Computed values

## KSrBr<sub>3</sub> (R-3), substitutional Se impurity at the Br site, 4.17% Se doping
HSE06 results
calculated largest energy gap near the Fermi level: 2.858 eV
calculated HOMO-LUMO gap: 1.925 eV
total spin magnetic moment of the cell: 1 μB
highest spin magnetic moment among all atomic sites: 0.774 μB